C22H42Si2 (P-1); HSE; computed band gap Eg: 4.60 eV
Ba₂UCd₂As₄ (C2/m); r2SCAN+rVV10; computed band gap Eg: 0.00 eV